Calculations on Sr2Ca2Cu2Fe2O9 (P4/mmm, No. 123) with r²SCAN+U yield a highest magnetic moment on any atom of 3.73 Bohr magnetons, a saturation magnetisation μ_0M_s of 0.00 T and an energy of the lowest non-ferromagnetic order relative to the ferromagnetic state of -329 meV per magnetic atom.
Calculations on RuSiO4 (C2/m) with r²SCAN yield a highest magnetic moment on any atom of 0.50 Bohr magnetons, a saturation magnetisation μ_0M_s of 0.00 T, an absolute spin polarisation at the Fermi level of 0.00 % and an energy of the lowest non-ferromagnetic order relative to the ferromagnetic state of -36 meV per magnetic atom.
Calculations on MnGaVO4(AsO4) (P1) with HSE06 (remark: the magnetic order is undecided) yield a highest magnetic moment on any atom of 3.15 Bohr magnetons and a saturation magnetisation μ_0M_s of 0.23 T.
Calculations on FeGa3O6 (P-6m2, No. 187) with r²SCAN+rVV10 yield a highest magnetic moment on any atom of 3.51 Bohr magnetons and an energy of the lowest non-ferromagnetic order relative to the ferromagnetic state of -449 meV per magnetic atom.
With r²SCAN+U, we obtain for LiCuMgCrO4 (Cm, No. 8) (remark: the magnetic order is undecided) a highest magnetic moment on any atom of 2.42 Bohr magnetons, a saturation magnetisation μ_0M_s of 0.00 T and an energy of the lowest non-ferromagnetic order relative to the ferromagnetic state of -20 meV per magnetic atom.
Calculations on Cu2HfRuS5 (I-4) with r²SCAN+rVV10 (remark: the magnetic order is undecided) yield a highest magnetic moment on any atom of 0.14 Bohr magnetons, a saturation magnetisation μ_0M_s of 0.01 T, an absolute spin polarisation at the Fermi level of 3 % and an energy of the lowest non-ferromagnetic order relative to the ferromagnetic state of 0.0 meV per magnetic atom.
Calculations on VSeF2 (P1) with r²SCAN+U+rVV10 (remark: the magnetic order is undecided) yield a highest magnetic moment on any atom of 1.97 Bohr magnetons, a saturation magnetisation μ_0M_s of 0.35 T, an absolute spin polarisation at the Fermi level of 99 % and an energy of the lowest non-ferromagnetic order relative to the ferromagnetic state of 0.0 meV per magnetic atom.
Calculations on Na2Fe3Si3 (P21/m) with r²SCAN yield a highest magnetic moment on any atom of 2.30 Bohr magnetons, a saturation magnetisation μ_0M_s of 0.00 T, an absolute spin polarisation at the Fermi level of 0.00 % and an energy of the lowest non-ferromagnetic order relative to the ferromagnetic state of -10.1 meV per magnetic atom.
With r²SCAN, we obtain for BaSrHfFePN2H (Pmmn, No. 59) a highest magnetic moment on any atom of 2.73 Bohr magnetons, a saturation magnetisation μ_0M_s of 0.00 T and an energy of the lowest non-ferromagnetic order relative to the ferromagnetic state of -292 meV per magnetic atom.
Calculations on Co3Ni4Pt (P4/mmm) with r²SCAN yield a highest magnetic moment on any atom of 2.11 Bohr magnetons, a saturation magnetisation μ_0M_s of 1.21 T, an absolute spin polarisation at the Fermi level of 60 % and an energy of the lowest non-ferromagnetic order relative to the ferromagnetic state of 105 meV per magnetic atom.
Calculations on Co8Sn (R-3) with r²SCAN yield a highest magnetic moment on any atom of 2.02 Bohr magnetons, a saturation magnetisation μ_0M_s of 1.62 T, an absolute spin polarisation at the Fermi level of 71 % and an energy of the lowest non-ferromagnetic order relative to the ferromagnetic state of 184 meV per magnetic atom.
Calculations on NiO (P63/mmc) with r²SCAN+U yield a highest magnetic moment on any atom of 1.65 Bohr magnetons, a saturation magnetisation μ_0M_s of 0.00 T and an energy of the lowest non-ferromagnetic order relative to the ferromagnetic state of -86 meV per magnetic atom. In experiments on NiO (Fm-3m), the ordered moment is 1.77 μB (for Ni).
With r²SCAN, we obtain for MnAl2 (Immm, No. 71) a highest magnetic moment on any atom of 3.02 Bohr magnetons, a saturation magnetisation μ_0M_s of 0.00 T, an absolute spin polarisation at the Fermi level of 0.00 % and an energy of the lowest non-ferromagnetic order relative to the ferromagnetic state of -124 meV per magnetic atom.
With r²SCAN+rVV10, we obtain for LaMoS3 (Pnma, No. 62) a highest magnetic moment on any atom of 1.05 Bohr magnetons, a saturation magnetisation μ_0M_s of 0.00 T and an energy of the lowest non-ferromagnetic order relative to the ferromagnetic state of -132.4 meV per magnetic atom.
Calculations on Ca2CrOsO6 (P21/c, No. 14) with r²SCAN+U yield a highest magnetic moment on any atom of 2.30 Bohr magnetons, a saturation magnetisation μ_0M_s of 0.00 T and an energy of the lowest non-ferromagnetic order relative to the ferromagnetic state of -144 meV per magnetic atom.
Calculations on VNi6Si (P4/mmm, No. 123) with r²SCAN (remark: the magnetic order is undecided) yield a highest magnetic moment on any atom of 0.37 Bohr magnetons, a saturation magnetisation μ_0M_s of 0.06 T, an absolute spin polarisation at the Fermi level of 44 % and an energy of the lowest non-ferromagnetic order relative to the ferromagnetic state of 2 meV per magnetic atom.